Computed values

DFT-r2SCAN run on cubic PdBaO3 (2 1 1) surface (Pm-3m) finished: surface energy = 1.0 J/m2
DFT-r2SCAN run on orthorhombic GaAuCa (2 0 1) surface (Pnma) finished: surface energy = 0.9 J/m2
DFT-r2SCAN run on orthorhombic InB3O6 (0 1 1) surface (Ibam) finished: surface energy = 0.4 J/m2
DFT-r2SCAN run on tetragonal Mo7Ti (0 0 1) surface (P4/mmm) finished: surface energy = 3.4 J/m2
DFT-r2SCAN run on tetragonal Ga6IrBa (1 0 0) surface (P4/mmm) finished: surface energy = 0.9 J/m2
DFT-r2SCAN run on cubic pyrochlore Ti2Bi2O7 (1 1 0) surface (remark: perhaps lowered by a distortion) finished: surface energy = 0.8 J/m2
DFT-r2SCAN run on tetragonal AlCu2BSe4 (1 1 0) surface (I-4) (remark: perhaps lowered by a distortion) finished: surface energy = 0.8 J/m2
DFT-r2SCAN run on CuBe2GaS4 (I-42m), (110) surface finished: surface energy = 0.6 J/m2
DFT-r2SCAN run on L12 Cu3Au (Pm-3m), (110) surface finished: surface energy = 1.5 J/m2
DFT-r2SCAN run on rhombohedral ordered Ba0.5Sr0.5Pb3 (0001) surface (R-3m) finished: surface energy = 0.4 J/m2
DFT-r2SCAN run on PrFe4B4 (P42/n), (100) surface finished: surface energy = 2.0 J/m2
r²SCAN+rVV10 run on orthorhombic SnCu2Te3 (0 3 1) surface (Imm2) finished: surface energy = 0.4 J/m2
DFT-r2SCAN run on MgZr4O9 (C2/m), (100) surface finished: surface energy = 1.0 J/m2
DFT-r2SCAN run on tetragonal NiUAs2 (1 0 0) surface (P4/nmm) finished: surface energy = 1.2 J/m2
DFT-r2SCAN run on tetragonal Cd8Ni4Na (1 1 1) surface (I4/mmm), spin-paired calculation finished: surface energy = 0.9 J/m2
DFT-r2SCAN run on orthorhombic GaBiO3 (0 1 0) surface (Pcca) finished: surface energy = 0.6 J/m2